Calculated properties

N-niobia [C2/m] / HSE06 / calculated least direct gap: 3.48 eV; vs observed: Nb2O5 (orthorhombic, Pbam): band gap = 3.5 eV
LuF3 [Pnma] / HSE06 / calculated least direct gap: 10.04 eV
BaPbBi4NiTiSi12O36 [P3] / HSE06 / calculated least direct gap: 2.55 eV
barium holmium gallium selenide (Ba2HoGaSe5) [Pnma] / HSE06 (remark: 4f levels left out) / calculated least direct gap: 2.93 eV / calculated band gap with spin-orbit coupling: 2.76 eV
Cs4CdSb4As10 [C2] / HSE06 / calculated least direct gap: 1.78 eV / calculated band gap with spin-orbit coupling: 1.59 eV
Ce2ThCmO8 [P4/mmm] / HSE06 / calculated least direct gap: 1.59 eV
thorium nickel arsenide (Th3Ni3As4) [I-43d] / HSE06 / calculated least direct gap: 1.62 eV
lanthanum iron gallium oxide (La2FeGaO6) [P21/c] / HSE06 / calculated least direct gap: 3.45 eV / density: 6.92 g/cm³ / energy above competing phases: 17 meV/atom
TiSi6(BH4)4F24 [I222] / HSE06 / calculated least direct gap: 4.79 eV
potassium zinc tantalum fluoride (KZn2Ta2F15) [R-3c] / HSE06 / calculated least direct gap: 6.36 eV / calculated band gap with spin-orbit coupling: 6.19 eV
lanthanum yttrium nitride (LaYN2) [Pna21] / HSE06 / calculated least direct gap: 2.89 eV / calculated band gap with spin-orbit coupling: 2.85 eV
Ca3Ag3Mg4F17 [Pmc21] / HSE06 / calculated least direct gap: 4.52 eV